DFT results

formula  system  functional  Si-O distance at the transition state (a bond that the reaction forms) [Å]  O-H distance at the transition state (a bond that the reaction forms) [Å]  O-H distance at the transition state (a bond that the reaction breaks) [Å]  Si-O distance at the transition state (a bond that the reaction breaks) [Å]  lower bound on the transition state's imaginary frequency [cm-1]
α-cristobalite SiO₂(101) surface with a coverage of 4.9 F/nm²  etch step (*O)3SiF + H2O(g) → (*O)2SiF(OH) + *OH (H2O breaking the Si-O back bond), 1.63 nm² cell  r2SCAN+rVV10  1.76  1.25  1.17  1.88  992